First-principles data

Compound & Space group & Case & Theory & Remark & Result \\
\hline
Ti$_{2}$CN & P4/mmm, No. 123 & (110) surface plane, 12.9 Å thin film & optB88-vdW & doubtful: it includes the strain energy of another functional's geometry & surface formation energy 1.7 J/m^2 \\
BaSc$_{4}$Si$_{3}$ & P4/mmm, No. 123 & neutral V$_{Sc}$, 32-atom supercell, elemental reference states & r2SCAN meta-GGA & - & formation energy E$_{f}$ 2.0 eV \\
CdI2-type SnSe$_{2}$ & - & sheet, number of layers: 1 & PBE+D3(BJ) & - & cleavage energy 0.4 J/m^2 \\
CuZnS2 & P3m1 & P substituting for S (next to 1 Cu and 3 Zn), under +2% of biaxial strain in the (0001) plane, 25% P & DFT (PBE) & - & N(E) within ~0.4 eV of E$_{F}$ 0.665 states/eV per atom \\
MoPt$_{2}$ & Immm, No. 71 & (001) surface plane, 16.7 Å thin film & DFT (PBE) & - & N(E) within ~0.2 eV of E$_{F}$ 0.819 states/eV per atom \\
TaNb$_{2}$Co$_{8}$Al & Cm, No. 8 & - & MACE-MPA-0 (machine-learned potential) & - & v$_{t}$ (polycrystal) 2.949 km/s; θ$_{D}$ from the mean sound velocity 425.4 K \\
YAlGe & Cmcm, No. 63 & (010) surface plane, 5.2 Å thin film & DFT (PBEsol) & - & calculated energy gap 0.0 eV \\
HgMg3S2Te2 & P3m1 & (11-20) surface, 8.6 Å film & WC & - & E$_{vac}$ − E$_{VBM}$ 5.5 eV \\
InAlN2 & P3m1 & O substituting for N (next to 3 Al and 1 In), 1 in 18 & vdW-DF-C09 & doubtful: it includes the strain energy of another functional's geometry & substitution energy -1.3 eV \\
InGaAlP$_{3}$ & C222$_{1}$, No. 20 & (110) surface plane, 5.3 Å thin film & DFT (PBEsol) & - & calculated direct gap E$_{g}$,dir 1.105 eV \\
ordered Rb$_{0.4}$K$_{0.6}$Cl & C2/m, No. 12 & (010) surface plane, 5.3 Å thin film & DFT (PBEsol) & - & calculated direct gap E$_{g}$,dir 4.299 eV \\
Nb$_{2}$VSi$_{6}$ & C222, No. 21 & neutral v$_{Nb}$, 36-atom supercell, elemental reference states & DFT-LDA & doubtful: it includes the strain energy of another functional's geometry & formation energy E$_{f}$ 4.0 eV \\
ordered Hf$_{0.5}$Ti$_{0.5}$Si$_{2}$ & F222, No. 22 & (110) surface plane, 4.2 Å thin film & optB88-vdW & - & workfunction 3.5 eV \\
KGeI$_{3}$ & R3m, No. 160 & - & rSCAN & - & electron band mass 0.41 m_e \\
brucite-type H$_{2}$MnO$_{2}$ & - & sheet, number of layers: 1 & HSE06 hybrid DFT & not the ground state & electron affinity (EA) 1.4 eV \\
MnS & Fm$\bar{3}$m, No. 225 & (110) surface plane, 8.5 Å thin film & DFT-LDA & - & workfunction 4.6 eV \\
W2S3Se & P-3m1 & As substituting for S (site 2 of 3), 4.17% As & PBE+D3(BJ) & - & cell parameter a 3.193 Å; unit-cell parameter c 24.47 Å; doped-site bond distance d$_{avg}$, averaged over the 3 nearest neighbours 2.535 Å; change in average atomic volume -0.049 % \\
Ru$_{2}$Ir & P$\bar{3}$m1, No. 164 & (0001) surface plane, 6.6 Å thin film & optB88-vdW & - & workfunction 5.4 eV \\
MgBeO$_{2}$ & Cm, No. 8 & - & r2SCAN meta-GGA & doubtful: it includes the strain energy of another functional's geometry & mixing enthalpy with respect to P63mc BeO and P63mc MgO 151.0 meV/atom \\
ZnCdNi$_{4}$O$_{8}$ & F$\bar{4}$3m, No. 216 & - & DFT (PBEsol) & - & net magnetic moment μ 0.3 Bohr magnetons per atom \\
ordered Si$_{0.5}$Sn$_{0.25}$Ge$_{0.25}$ & P4/mmm, No. 123 & - & DFT (PBE) & - & cell parameter a 3.860 Å; unit-cell parameter c 5.495 Å; volumetric mass density 5.020 g/cm3; nearest-neighbor distance averaged over all atoms 2.729 Å; shortest nearest-neighbor distance 2.729 Å \\
Sb2Te3 & R-3m & sheet, 3 layers & r²SCAN+D3(BJ) & - & calculated direct gap E$_{g}$,dir 0.320 eV \\
Au & Fm-3m & (111) surface, 11.8 Å film & DFT (PBEsol) & - & nearest-neighbor distance averaged over all atoms 2.885 Å; film thickness (nucleus to nucleus) 9.470 Å; shortest nearest-neighbor distance 2.884 Å \\
Au$_{2}$PbP$_{2}$ & Cmcm, No. 63 & S$_{P}$, 1/12 substitution & PET-OMat-S (machine-learned potential) & - & substitution energy 1.0 eV \\